DFT results

[transition-state theory on PBEsol with r²SCAN+rVV10's prefactor] single Ru adatom on the Cu_0.75Pt_0.25 top layer of Cu(100) (remark: not checked against measurements; the adatom is metastable, as it's lower once it enters or rearranges the surface; the added element's arrangement is assumed): single-path hopping rate in the most favourable direction at 25 °C = 0.00032 s⁻¹, single-path hopping rate in the most favourable direction at 100 °C = 0.55 s⁻¹, single-path hopping rate in the most favourable direction at 250 °C = 2700 s⁻¹, single-path hopping rate in the most favourable direction at 400 °C = 290000 s⁻¹